Within r2SCAN meta-GGA, BiIrY (#189) is found to have an ε2 at 0.5 eV excluding the intraband (Drude) term of 60, an ε2 at 0.75 eV excluding the intraband (Drude) term of 21, an ε2 at 1 eV excluding the intraband (Drude) term of 15, an ε2 at 1.25 eV excluding the intraband (Drude) term of 19, an ε2 at 1.5 eV excluding the intraband (Drude) term of 23 and an ε2 at 2 eV excluding the intraband (Drude) term of 13.

Within r²SCAN+rVV10, La6Si2AsI3 (#12) is found to have an ε2 at 0.5 eV excluding the intraband (Drude) term of 16, an ε2 at 0.75 eV excluding the intraband (Drude) term of 5.7, an ε2 at 1 eV excluding the intraband (Drude) term of 7.3, an ε2 at 1.25 eV excluding the intraband (Drude) term of 9.9, an ε2 at 1.5 eV excluding the intraband (Drude) term of 5.2 and an ε2 at 2 eV excluding the intraband (Drude) term of 4.8.

Within r2SCAN meta-GGA, Cu5Pt2Pd (#139) is found to have an ε2 at 3 eV excluding the intraband (Drude) term of 9.3 and an ε2 at 5 eV excluding the intraband (Drude) term of 4.8.

Within r2SCAN meta-GGA, Ga2IrCa2 (#12) is found to have an ε2 at 3 eV excluding the intraband (Drude) term of 9.1 and an ε2 at 5 eV excluding the intraband (Drude) term of 5.1.